formula; symmetry; case; functional; remark; result
ZnEt2 adsorbed on fluorinated monoclinic HfO2(001), with 7.6 bridging F per nm²; -; adsorbed without dissociation, 0.95/nm²; r2SCAN+rVV10; "not checked against measurements; one of several forms of this termination; the surface is metastable, as it has a lower form"; adsorption energy (negative if bound) -1.29 eV
C; Fd-3m; interstitial C next to interstitial H, charge 0, spin 1/2, about Cs symmetry, nucleus: C with 4 C at 1.44 to 1.58 Å, 2.23 Å from the atom with the most spin, mean of 2 alike; DD-PBE0 on HSE06 geometries; -; "isotropic HFCC for ¹³C 61.8 MHz; ¹³C anisotropic hyperfine parameter b (A∥ = a + 2b) 5.89 MHz; N↑ − N↓ in the atom's Voronoi cell 0.043 electrons"
amorphous InGaZnO4 of low density (4.75 g/cm³); -; "In atom (neighbours O at 2.09, 2.16, 2.19 and 2.27 Å; H at 1.79 Å; nearest metal Ga at 2.99 Å; 1.79 Å from the defect) at an O vacancy holding two H (charge 0; as two H on metals; the missing O was bonded to 2 In, 1 Ga and 1 Zn; nearest metals In at 2.0 Å, Ga at 2.3 Å, In at 2.5 Å, Zn at 2.5 Å and Zn at 3.4 Å)"; HSE06 ΔSCF on r2SCAN geometries; "not checked against measurements; a learned potential made the glass"; In 3d BE shift vs. mean In BE of the defect-free film 0.23 eV
alpha-quartz SiO2; P3_221; C incorporated on the O sublattice (C_O), charge -1, spin 1/2, about C1 symmetry, nucleus: O with 2 Si at 1.60 to 1.62 Å, 3.49 Å from the atom with the most spin; r2SCAN on HSE06 geometries; in a test radical the isotropic part was over 25% off the all-electron value; "¹⁷O Fermi contact term -4.36 MHz; electron–nuclear dipolar coupling constant T for ¹⁷O (A∥ = A_iso + 2T) -0.86 MHz"
the reaction CH3C(O)CHCHCHCH* → CH2C(O)CHCHCHCH* + H* on Ir(211); -; -; harmonic transition-state theory on rev-vdW-DF2; this method missed its lab check on barriers; "log10 of the forward rate constant in s⁻¹ at 200 °C 8.9; log10 of the forward rate constant in s⁻¹ at 300 °C 9.5; log10 of the forward rate constant in s⁻¹ at 400 °C 10.0; log₁₀(k_−1/s⁻¹), reverse step, per site with θ = 1 for each reacting adsorbate, T = 300 °C 3.5"
HfN (hafnium nitride); Fm-3m; tensile loading in the [100] direction, uniaxial stress state; r2SCAN; past the first instability in r2SCAN; "lateral strain ε_lat parallel to [010] at 8.8% axial extension -1.2 %; lateral strain ε_lat parallel to [010] at 10% axial extension -1.4 %; lateral strain ε_lat parallel to [010] at 11% axial extension -1.6 %; lateral strain ε_lat parallel to [010] at 12.5% axial extension -1.8 %; lateral strain ε_lat parallel to [010] at 15% axial extension -2.1 %"
P at the Σ7 (0001) twist grain boundary in hcp Ru; -; most stable site, one solute atom per 1.33 nm²; r2SCAN; -; "distance from the P solute to the nearest Ru atom 2.31 Å; Bader charge of the P solute -0.27 e; P solute Voronoi volume 13.3 Å3"
H-covered Ge(001)-2×1, with its top layer of Si; -; "band of the bend of H bonded to two Si (mixed with the bend of SiH bonded to two Ge; the higher in wavenumber of 2 such; one mode per cell) at the reacting site after the step H* + H* → H2(g) (with both atoms from the first of two neighbouring top atoms that aren't dimerised (SiH-H and SiH-H); each site atom also has an outer H), 2.6 nm² cell"; r2SCAN+rVV10; the product may have lower forms; participation of the named motion in the band 50 %